First-principles data

Task: estimate the r²SCAN+rVV10 result for the (10-17) Bi2Sb2Te3 surface (R-3m, no. 166).
Answer: γ_surf 0.42 J/m²

Task: estimate the r²SCAN+U result for the (110) BaV4O11 surface (Cmc21, no. 36) (another cut).
Answer: γ_surf 0.16 J/m²

Q: What does r²SCAN give for a (02-21)-oriented surface of STO (SrTiO3) (R3c, no. 161)?
A: The γ_surf is 1.24 J/m².

Task: estimate the r²SCAN+rVV10 result for the (310) Cs2TiTe3 surface (Cmcm, no. 63) (remark: perhaps lowered by a distortion).
Answer: γ_surf 0.28 J/m²

Task: estimate the r²SCAN result for the (11-2) surface of Cs2TiSnW2O8(AsO4)2 (P1).
Answer: γ_surf 0.43 J/m²

Q: What does r²SCAN give for the (101) AgInGaAsS2 surface (Imm2, no. 44) (remark: may be polar)?
A: The γ_surf is 0.47 J/m².

Q: What does r²SCAN give for the (121) surface of CaSnO3 (Pnma)?
A: The γ_surf is 1.45 J/m².

Q: What does r²SCAN give for the (111) surface of Cu2CdSiTeS3 (Cm)?
A: The γ_surf is 0.41 J/m².